compound; space group; case; theory; result
La2Sc; R32; -; BEEF-vdW; density of states within about 0.2 eV of the Fermi energy 1.705 states/eV per atom
TiFeCuAl(110); F-43m; film thickness 12.4 Å; r²SCAN; density of states within about 0.2 eV of the Fermi energy 0.782 states/eV per atom
Fe8Pt(100); I4/mmm; film thickness 8.6 Å; vdW-DF2; "density of states within about 0.2 eV of the Fermi energy 1.285 states/eV per atom; spin polarization near the Fermi level -15.06 %; maximum site-projected spin moment 2.760 Bohr magnetons"
CaAuAl; P-62m; -; HSE06; density of states within about 0.2 eV of the Fermi energy 0.431 states/eV per atom